DFT results

Task: estimate the DFT-PBEsol result for Nb$_{2}$Si$_{2}$Ta (space group P4/mbm).
Answer: calculated band gap 0.00 eV